Computed values

formula  system  theory  remark  reaction energy without zero-point or thermal corrections [eV]  thermodynamic driving force as ΔG of reaction at 200 °C, each gas at 1 bar [eV]  thermodynamic driving force as ΔG of reaction at 300 °C, each gas at 1 bar [eV]  thermodynamic driving force as ΔG of reaction at 400 °C, each gas at 1 bar [eV]
reaction Ir(acac)3(g) + 57/2 O3(g) → Ir(s) + 9 CO2(g) + 6 CO(g) + 57/2 O2(g) + 21/2 H2O(g)  acac: acetylacetonate  optB88-vdW//rev-vdW-DF2  this method missed its lab check, putting depositions too far uphill  -90.88  -108.47  -112.11  -115.68